Calculated properties

At the DFT-HSE06 level, hexagonal Zn$_{4}$AlGaO$_{7}$ (space group P6$_{3}$/mmc, no. 194) (biaxially strained by +3% in the (0001) plane, cell otherwise fixed) shows a calculated smallest direct gap of 2.892 eV.
At the DFT-r2SCAN level, orthorhombic Ti$_{5}$Co$_{6}$Cu (space group Immm, no. 71) (uniaxial [001] strain of +3%) shows a calculated band gap of 0.00 eV.
According to DFT-PBEsol, trigonal ordered Cd$_{0.75}$Zn$_{0.25}$S$_{0.75}$Te$_{0.25}$ (space group P3m1, no. 156) (uniaxial [11-20] strain of -2%) has an energy relative to the unstrained cell of 1.487 meV/atom and a uniaxial stress, positive in tension of -0.925 GPa.
According to DFT-PBEsol, tetragonal Mn$_{2}$Fe$_{2}$PtNi$_{3}$ (space group I4mm, no. 107) has a transverse speed of sound in a polycrystal of 3.227 km/s and an elastic Debye temperature of 475.6 K.
At the DFT-HSE06 level, cubic MnAu$_{7}$ (space group Fm-3m, no. 225) (fixed MnRh$_{7}$ cell) shows a magnetic moment of 0.00 μB per atom.
According to vdW-DF, LuWO4 (space group C2/c) (remark: doubtful: it includes the strain energy of another functional's geometry) has a formation energy of -2.85 eV per atom.
At the SCAN level, tetragonal KCoF$_{3}$ (space group P4/mmm, no. 123) (remark: doubtful: it includes the strain energy of another functional's geometry) shows a formation energy of -2.64 eV per atom.
At the M06-SX level, AgPdSn (space group F-43m) shows a calculated band gap of 0.00 eV.
According to DD-r2SCANH, tetragonal ordered AlAs$_{0.8}$Sb$_{0.2}$ (space group I-4, no. 82) has a calculated smallest direct gap of 2.532 eV.
According to AM05, cubic Rb$_{3}$TcH$_{6}$ (space group Fm-3m, no. 225) (remark: without LO-TO splitting) has a highest zone-center phonon of 1778 cm⁻¹.
At the DFT-PBEsol level, FrKMnF5 (space group Pmmm) (+1.8% shear strain between [001] and [100]) (remark: doubtful) shows a hole mass (harmonic mean over directions) of 2.050 m_e.
At the DFT-PBEsol level, monoclinic La$_{2}$Pd$_{4}$Pt$_{2}$In (space group C2/m, no. 12) shows a volume of 19.4 Å³ per atom.
According to SOGGA, rhombohedral HgInPTe (space group R3m, no. 160) has a volume of 29.2 Å³ per atom.
At the DFT-r2SCAN level, tetragonal CoNiCu$_{6}$ (space group P4/mmm, no. 123) (fixed NiPtCu$_{6}$ cell) shows a density of states within about 0.2 eV of the Fermi level of 0.430 states/eV per atom, a spin polarisation near the Fermi level of -21.07 % and a largest spin moment on one atom of 1.894 μB.
According to DFT-r2SCAN, orthorhombic Ta$_{2}$WCo$_{5}$ (space group Pmmm, no. 47) (pressure: 8 GPa) has a calculated band gap of 0.00 eV.
According to DFT (LDA), orthorhombic C$_{6}$H$_{2}$Br$_{2}$N$_{2}$O (space group P2$_{1}$2$_{1}$2$_{1}$, no. 19) (pressure: 2 GPa) has an electron effective mass of 3.38 electron masses.
In the lab, CdS (P63mc) shows a hole mass of 0.8 m_e (density-of-states). According to DFT-r2SCAN, rock-salt CdS (space group Fm-3m) (remark: doubtful) has a hole mass (harmonic mean over directions) of 0.531 m_e.
According to SCAN, Ti2Pd3NiGe3 (space group Amm2) has a calculated band gap of 0.00 eV.
At the DFT-PBEsol level, trigonal Zn$_{3}$PrBi$_{2}$ (space group P-3m1, no. 164) shows a density of states within about 0.2 eV of the Fermi level of 1.535 states/eV per atom, a spin polarisation near the Fermi level of 79.49 % and a largest spin moment on one atom of 2.099 μB.
According to LAK, orthorhombic YAsTe (space group Pnma, no. 62) (sheared by +4.5% between the [001] and [100] axes) (remark: doubtful: the cells may differ in a second way, such as a distortion that only some of them made, so their differences needn't come from the stated change) has an energy relative to the unstrained cell of 2.767 meV/atom and a shear stress of 1.033 GPa.
According to MACE-MPA-0 (machine-learned potential), rhombohedral VFe$_{5}$Al$_{2}$ (space group R-3m, no. 166) has a shear modulus (Hill average) of 100.8 GPa, a Young's modulus (Hill average) of 257.4 GPa, an elastic constant C11 of 346.7 GPa, an elastic constant C12 of 128.8 GPa, an elastic constant C13 of 107.0 GPa and an elastic constant C33 of 351.6 GPa.
According to DFT-r2SCAN, hexagonal Ti$_{3}$Pd$_{2}$PtIn$_{3}$ (space group P-62m, no. 189) (+3.6% [0001] uniaxial strain, lateral dimensions fixed) has a magnetic moment of 0.23 μB per atom.
According to DFT (LDA), BaPdCuGa (space group R3m) (remark: doubtful) has a mean Fermi velocity of 4.766 10⁵ m/s.
At the DFT-PBEsol level, NaCdInCl6 (space group P312) shows a density of 3.336 g/cm³, a mean distance to the nearest neighbour of 2.573 Å, a lattice constant a of 6.581 Å, a lattice constant c of 6.142 Å and a mean distance from the Na site to its 6 nearest neighbours of 2.852 Å.
In the lab, Sb2O3 (orthorhombic, Pccn) at ambient pressure shows an optical gap of 3.3 eV. At the DFT-HSE06 level, Sb2O3 (space group P63mc) (at 4 GPa) shows a calculated smallest direct gap of 1.552 eV and a hole mass (harmonic mean over directions) of 0.884 m_e.
At the DFT-r2SCAN level, LaY2ScP4 (space group Imma) (Imma order with 62% unlike pairs) shows an energy relative to the P2/m order of 11.32 meV/atom.
According to DFT-HSE06, rhombohedral ordered Cd$_{0.4}$Hg$_{0.6}$S (space group R3m, no. 160) has a calculated band gap of 0.95 eV.
At the PET-MAD-S 1.6 (machine-learned potential) level, monoclinic LaGaTeSe (space group Pm, no. 6) shows a shear modulus (Hill average) of 27.02 GPa, a Young's modulus (Hill average) of 68.98 GPa, a Poisson's ratio (Hill average) of 0.276, a longitudinal speed of sound in a polycrystal of 3.770 km/s, a transverse speed of sound in a polycrystal of 2.096 km/s and an elastic Debye temperature of 228.8 K.
At the DFT-r2SCAN level, monoclinic W$_{3}$CrO$_{12}$ (space group Cm, no. 8) ((001)-plane biaxial strain: +3%) shows an energy relative to the unstrained cell of 7.647 meV/atom and a mean in-plane stress, positive in tension of 3.960 GPa.
According to HSEsol, rhombohedral Ba$_{2}$ScBiO$_{6}$ (space group R-3, no. 148) has a calculated smallest direct gap of 3.578 eV.
At the PET-OMAD-S (machine-learned potential) level, Ge4Sn2S3Te3 (space group P3m1) shows a volume of 24.0 Å³ per atom.
According to TASK, rhombohedral Zr$_{2}$GaB (space group R-3m, no. 166) has a density of states within about 0.2 eV of the Fermi level of 0.380 states/eV per atom and a mean Fermi velocity of 5.625 10⁵ m/s.